Computed values

Calculations on regular In–O bond, near-interface, Al2O3 on In0.5Ga0.5As(001) with cation termination (0.5 Å into the amorphous Al2O3 from interface 1, the upper cation-terminated (001) face of In0.5Ga0.5As against Al2O3, total charge 0, reaction: In-O + H2O → In-OH + H-O) with RPBE + transition-state theory with a kT/h prefactor (remark: one path at one site in one model; not checked against measurements) yield a log10 kf (kf in s⁻¹, ZPE-corrected) at 125 °C of 7.2 and a log10 kf (kf in s⁻¹, ZPE-corrected) at 400 °C of 9.7. With r2SCAN+rVV10 on rev-vdW-DF2 geometries, we obtain for an ordered monolayer of the phosphonic acid C8H19O3P (R-PO(OH)2 → RPO3H* + H*, R = octyl, H* on a surface anion) on bare (110) surface of RuO2 (remark: not checked against measurements; r2SCAN+rVV10's magnetism here may be an artefact; a small difference, which magnifies errors; at one density or more, not every molecule is bonded to the surface; at one density or more, protons moved, so the layer isn't quite the equation's product; at one density or more, without spin, though the layer may be magnetic) an incremental reaction energy per added molecule (3.40 → 5.10 nm⁻², negative if exothermic) of -1.9 eV. Calculations on interstitial Al in amorphous As2Se3 (EF halfway between the valence and conduction band edges) with r2SCAN+rVV10 on r2SCAN geometries (remark: the same calculation in r2SCAN missed its lab check; a learned potential made the glass; the guest binds to a flaw of the glass in some cells) yield a lowest-energy charge state of 1 e. With r2SCAN meta-GGA, we obtain for an O atom (bonded to 3 In and 1 Ga; 3.95 Å from the defect) at an O vacancy holding one H (charge +1; as H on metal; the missing O was bonded to 1 In and 2 Ga; nearest metals Ga at 1.9 Å, In at 2.2 Å, Ga at 2.4 Å, Ga at 2.9 Å and Ga at 3.5 Å) in amorphous In-Ga oxide (In:Ga = 1:1) (remark: not checked against measurements; a learned potential made the glass; without the cell's charged background, about 0.2 eV higher per unit of positive charge; with the core hole its sign may differ) an O 1s binding energy shift in the initial-state approximation, relative to the O mean in the pristine film of 0.45 eV and an initial-state O 1s core-level binding energy shift relative to the same atom in the defect-free structure of 0.40 eV. Calculations on B_Si–N_O in sinoite (Si2N2O) (charge +1, spin 1/2, about C1 symmetry, nucleus: O with 2 Si at 1.60 to 1.64 Å, 4.02 Å from the atom with the most spin) with DD-PBE0 on HSE06 geometries yield an isotropic part of the ¹⁷O hyperfine tensor of -0.74 MHz, an anisotropic ¹⁷O hyperfine coupling constant b (A∥ = a + 2b) of -1.14 MHz, an eQV_zz/h at the ¹⁷O nucleus of -5.46 MHz and a Voronoi spin population of the atom of 0.005 electrons. With LDA on r2SCAN+rVV10 geometries, we obtain for the short-circuited TiN(111)/Pca2_1-Hf0.5Zr0.5O2(001)/TiN(111) heterostructure with each electrode terminated by its Ti plane (8 cation planes thick, ordered alloy, rock-salt TiN strained to fit the film, single domain, polarization counted from cubic fluorite, with Sn in place of all the outermost cations at its top interface) (remark: not checked against measurements; an interface reacted; such voltages were far off in lab checks, mostly with the wrong sign) a built-in potential at zero displacement field (top minus bottom electron barrier) of 1.56 V. Calculations on a missing Si atom close to the HfSiO4/Si(001) heterointerface (HfSiO4/Si(001) interface 1 at the upper face of the Si, 1.8 Å deep in Si, site with Si coordination number 4) with HISS (remark: one site in one model; the defect moves or rebonds away from this site; includes a wider rearrangement of the stack; not converged with the cell's size; the same calculation in HSE06 missed its lab check) yield an Et − Ev (0/-2), Si of 1.20 eV. With RPBE ΔSCF on r2SCAN+rVV10 geometries, we obtain for an O atom (in CO; bonded to C) of the adsorbed product of the step Ni(CO)4 → Ni(CO)3* + CO* on adsorbate-free Cu (111) facet (adsorption density 1.14 nm⁻²) (remark: not checked against measurements; the product may have lower forms) an O 1s binding energy shift relative to O bonded to C in gas-phase Ni(CO)4 (work function of the adsorbate-free surface added) of -4.17 eV. Calculations on the recoil ejection of OH from the surface of hydroxylated monoclinic ZrO2(001), with 7.5 bridging OH per nm² (kick along the outward normal to the group OH as a whole, which has 2 O-Zr bonds to the surface and whose O lies 0.48 Å below the highest atom, 1.07 nm² cell at 0 K, one trajectory after a recoil of 7.275 eV) with r2SCAN molecular dynamics yield an atomic-sphere magnetic moment of the OH group at t = 62.1 fs of 0.34 Bohr magnetons. With optB88-vdW//rev-vdW-DF2, we obtain for atomically adsorbed hydrogen on Cl-covered Al3Ti(110) (Al-terminated, initial Cl coverage 10.0 per nm²) (slab cell with a surface area of 1.4 nm²) (remark: the same calculation in rev-vdW-DF2 missed its lab check on clean surfaces; the surface itself rearranges; an adsorbed state may be short-lived; the layer has a lower arrangement that the search missed; may include a further rebuilding of the surface) a formation energy relative to H2(g) of -0.44 eV and a change in adsorption energy relative to the clean surface (positive = weaker binding) of -0.30 eV. Calculations on the band of the bend of OH bonded to Ge (the lower in wavenumber of 2 such; one mode per cell) at the reacting site after the step Ge-O-H* + Hf(NMe2)4 → Ge-O-Hf(NMe2)3* + HNMe2 (earlier: GeCl4 binds at O-H and loses Cl as HCl, then H2O replaces the grafted group's Cl with OH, releasing HCl (three times)) on hydroxylated (101) face of α-cristobalite SiO2 with 4.9 OH nm⁻² present as single silanols (1.6 nm² per periodic cell) with rev-vdW-DF2 (remark: not checked against measurements; the product may have lower forms) yield an infrared intensity I⊥ (per cell, field perpendicular to the surface plane) of 1.5 km/mol. With HSE06 hybrid DFT, we obtain for vanadium on the Y site in cubic Y2O3 (6-fold O-coordinated Y site, mean distance 2.28 Å, total magnetic moment 1 μB for q = +1 and 2 μB for q = 0) (remark: such values missed their lab check) a PL band width W(0 K) for electron capture by the +1 state of 0.66 eV. Calculations on a surface Ga atom (bonded to 3 N, and to Cl of the adsorbate; 0.1 Å below the adsorbate-free surface's top heavy atom) beside reacted AlCl3 (split into AlCl2 (on Ga and N) and Cl (on Ga)) on bare GaN(10-10) (coverage 1.01 per nm²) with r2SCAN ΔSCF on r2SCAN+rVV10 geometries (remark: its lab check passed, but had no case like this; its calibration, in a metal, may not carry over; other products may be lower) yield a Ga 2p3/2 core-level binding energy (CLBE, from the surface's pre-adsorption vacuum level, aligned to one measured peak) of 1122.57 eV. With B3LYP-D4/C-PCM, we obtain for the aqueous cleavage of the Si-Si bond of SiH-Si at a corner of a ten-atom cage cut from silicon and capped with H, as on a (111) face (a cluster model of silicon) by water (helped by H3PO4) (explicit solvation by 3 further H2O, 1 mol dm⁻³ etchant, by an associative mechanism) (remark: this method missed its lab check) an increase in Gibbs energy at 25 °C across the pair of points setting the barrier in ωB97M-V of 188.3 kJ/mol. With DFT-LDA, we obtain for tetragonal Hf0.5Zr0.5O2 in P42/nmc with Ca at 3.12% of the cation sites, compensating O vacancies at 1.56% and non-compensating O vacancies at 1.56% of the O sites (fully relaxed, single Zr16Hf15CaO62 SQS) (remark: the same calculation in r2SCAN+rVV10 missed its lab check; functionals disagree widely) a mean static dielectric constant at fixed strain of 45.4, a smallest principal component of the clamped static dielectric tensor of 21.3, an intermediate principal static dielectric constant at constant strain of 51.3 and a greatest principal value of the static relative permittivity tensor at zero strain change of 63.6. With HSE06 ΔSCF on r2SCAN geometries, we obtain for an In atom (neighbours O at 2.06, 2.06 and 2.17 Å; H at 1.85 and 1.94 Å; nearest metal In at 3.25 Å; 1.75 Å from the defect) at an O vacancy holding two H (charge 0; as two H on metals; the missing O was bonded to 3 In; nearest metals In at 1.8 Å, In at 2.3 Å, In at 2.4 Å, In at 3.1 Å and In at 3.3 Å) in amorphous In-Zn-O with In:Zn = 5:1 (remark: not checked against measurements; a learned potential made the glass) a ΔEB(In 3d) with respect to the pristine-film In average of 0.11 eV. Calculations on B on Ge's site next to Bi on Ge's site in diamond-cubic Ge (Fd-3m) (at the measured lattice, charge 0, atom: B with 3 Ge at 2.13 Å and 1 Bi at 2.41 Å, part of the defect) with HSE06 ΔSCF on r2SCAN geometries (remark: such values missed their lab check, which had only other elements; one k-point can split like atoms by about 0.3 eV) yield a B 1s binding energy minus that of boron substituting for germanium in charge state -1 of 0.44 eV. Calculations on the reaction TiO(CH3CH(CH3)O)2* → Ti(CH3CH(CH3)O)2* + O* on N/Ti-terminated TiN(100) with optB88-vdW//rev-vdW-DF2 (remark: this method puts whole depositions too far uphill) yield a ΔE_rxn (species adsorbed separately) of 1.73 eV. Calculations on Ga on Mg's site next to Sc on Mg's site in MgO (Fm-3m) (charge +1, spin 1/2, about C2v symmetry, nucleus: Sc with 6 O at 2.09 to 2.12 Å, part of the defect, 3.07 Å from the atom with the most spin) with PBEsol on HSE06 geometries (remark: transition-metal guests' couplings missed their lab check; this charge is never the stable one) yield an isotropic component of the ⁴⁵Sc hyperfine interaction of 10.1 MHz and an anisotropic hyperfine constant b of ⁴⁵Sc (A∥ = a + 2b) of 0.51 MHz. Calculations on Al on Zn's site next to Mg on Zn's site in wurtzite ZnO (P63mc) (charge +1, Cs symmetry, local vibrational mode: the 6th highest of 9, in a phonon gap) with r2SCAN meta-GGA yield a fraction of the mode's kinetic energy on an O atom 1.79 Å from the defect's Al (smaller fraction of 2 such atoms) of 0.03 and an angle of the mode eigenvector to the crystallographic c axis at the defect's magnesium atom of 90 deg. Calculations on Mn segregated at the Σ9 (221)[1-10] symmetric tilt grain boundary in bcc Mo (one solute per 0.89 nm² of boundary area) with RPBE (remark: the same calculation in r2SCAN missed its lab check) yield an E_seg,min (from a bulk Mo substitutional site, negative if bound) of -1.11 eV. With r2SCAN meta-GGA, we obtain for B_Si at the NiSi2(111) (Si-terminated)/TaN(0001) (WC-type, Ta-terminated) coincidence interface (solute at the most open of the Si sites, 0.88 nm² of interface per solute, matching 7:12 surface unit cells, rotated 10.9°, TaN at -1% and -1% strain) (remark: not checked against measurements; an idealized interface, with no sites tried inside the TaN) an energy change on moving the solute from a substitutional site in bulk NiSi2 to the segregation site of 0.17 eV. Calculations on the reaction TaCl5 → TaCl4* + Cl* (dissociative adsorption) on Rh(111) surface, no adsorbates or surface termination groups (in-plane supercell area 0.99 nm²) with transition-state theory on rev-vdW-DF2//r2SCAN+rVV10 (remark: r2SCAN+rVV10 missed its lab check on barriers; its electronic state is in doubt; r2SCAN+rVV10's magnetism here may be an artefact) yield a log10 of the rate constant in s⁻¹ from the adsorbed state at 100 °C of 11.3, a log10 of the rate constant in s⁻¹ from the adsorbed state at 200 °C of 11.5, a log10 of the rate constant in s⁻¹ from the adsorbed state at 300 °C of 11.6 and a log10 of the rate constant in s⁻¹ from the adsorbed state at 400 °C of 11.7. Calculations on the reaction RuH2(PF3)4(g) + AlH3(N(CH3)3)(g) → RuAl(s) + N(CH3)3(g) + 4 PF3(g) + 5/2 H2(g) with r2SCAN+rVV10//rev-vdW-DF2 (remark: this method missed its lab check, putting depositions too far uphill) yield a ΔE_elec of reaction of 1.82 eV, a ΔG at 200 °C with each gas at 1 bar of -2.26 eV, a ΔG at 300 °C with each gas at 1 bar of -3.03 eV and a ΔG at 400 °C with each gas at 1 bar of -3.80 eV. Calculations on an ordinary near-interface As–As bond in Al2O3/GaAs(001) (As-terminated substrate) (1.5 Å into the GaAs from interface 2, the lower As-terminated (001) face of GaAs against Al2O3, at a site bonded to 1 Al + 1 As + 2 Ga) with HSE06 hybrid DFT (remark: one site in one model; one charge is only metastable; a lower state of another sort isn't counted; a charge may be bound only by the small cell; this method missed its lab check) yield a trap energy ET − EV for the 0/-1 transition, with respect to the GaAs valence band of 1.28 eV, a (0/-1) charge transition level below the CBM of GaAs of -0.03 eV, a defect level (0/-1) above EV of a-Al2O3 of 4.93 eV and a CTL (0/-1) depth below the a-Al2O3 CBM of 0.51 eV. With ωB97M-V//ωB97X-D3(BJ), we obtain for the gas-phase dissociative electron attachment e⁻ + LaCp2(SiH3) → LaCp(SiH3)⁻ + Cp (remark: not checked against measurements; a ground state's spin is unsure; spin-contaminated) a thermochemical threshold at 0 K of 3.75 eV. Calculations on an O atom (bonded to 3 In and 1 Zn; 3.49 Å from the defect) at an O vacancy (charge +2; the missing O was bonded to 2 In and 1 Zn; nearest metals In at 2.3 Å, Zn at 2.4 Å, In at 2.6 Å, Zn at 2.9 Å and In at 3.1 Å) in a-In–Ga–Zn–O with cation ratio In:Ga:Zn = 4:1:1 with r2SCAN meta-GGA (remark: such values missed their lab check; a learned potential made the glass) yield a C_Q (e²qQ/h) of ¹⁷O of -0.88 MHz and an asymmetry ηQ of the quadrupole coupling tensor of 0.80. With ωB97X-D3(BJ), we obtain for the gas-phase ligand exchange Cu(hfac)(cod) + BH3 → CuH(cod) + BH2OC(CF3)(CHC(CF3)(O)) (cod: 1,5-cyclooctadiene, hfac: hexafluoroacetylacetonate) an entropy change of the reaction at 298 K and 1 bar of 39.6 J/(mol K) and a vibrational zero-point term in ΔrH of 8.1 kJ/mol. Calculations on polar orthorhombic (Pca21) ZrO2 with Sr on 3.12% of the cation sites and Nb on 6.25% of the cation sites (stress-free, one quasi-random Zr29Nb2SrO64 cell, uniform polarization reversal through the tetragonal structure) with r2SCAN+rVV10 (remark: not checked against measurements) yield a polarisation switching barrier of 35.8 meV per formula unit, an E_reversed − E_initial (dopants fixed in place) of -5.2 meV per formula unit and a spontaneous polarization Ps (half the switched charge along c) of 53.6 μC/cm2. Calculations on the recoil ejection of Al from the surface of α-Al2O3(0001) fluorinated with 15.3 bridging F per nm² (kick along the outward normal to the Al atom, which has 6 Al-O bonds to the surface and lies 2.89 Å below the highest atom, 1.37 nm² cell at 0 K, one trajectory after a recoil of 16.96 eV, the departing fragment being the kicked atoms with any ligands that hung on them, less any that have broken away) with r2SCAN molecular dynamics yield a sum of the atomic-sphere magnetic moments of the departing fragment at 50.58 fs of 0.00 Bohr magnetons, a sum of the atomic-sphere magnetic moments of the departing fragment at 80.56 fs of 0.00 Bohr magnetons, a sum of the atomic-sphere magnetic moments of the departing fragment at 107.56 fs of 0.00 Bohr magnetons, a sum of the atomic-sphere magnetic moments of the departing fragment at 128.56 fs of 0.00 Bohr magnetons and a sum of the atomic-sphere magnetic moments of the departing fragment at 143.55 fs of 0.00 Bohr magnetons. Calculations on the complexation of aqueous WO(OH)3(H2O)2 by C4H6O6 to form WO(C4H4O6)(OH)(H2O) plus 3 H2O (ligand, in any protonation state: L-tartrate) with ωB97M-V/SMD//B3LYP-D4 with no outer waters (remark: not checked against measurements, and ωB97M-V/SMD's mean absolute error on binding constants is 9.3 log units) yield a log K value for the reaction at 25 °C of 5.4 and a standard Gibbs free energy of reaction at 25 °C of -30.9 kJ/mol. Calculations on the reaction Si-H* + SiCl4 → Si-SiCl3* + HCl (ligand exchange on a hydrogen-ended surface) on H/Si0.5Ge0.5(100)-(2×1) with 1 H on every dimer atom (in-plane supercell area 1.22 nm²) with transition-state theory on HSE06-D3(BJ)//r2SCAN+rVV10 (remark: not checked against measurements; one random arrangement of the alloy) yield a log10 of the rate constant in s⁻¹ from the adsorbed state at 300 °C of -3.6 and a log10 of the rate constant in s⁻¹ from the adsorbed state at 400 °C of -1.1.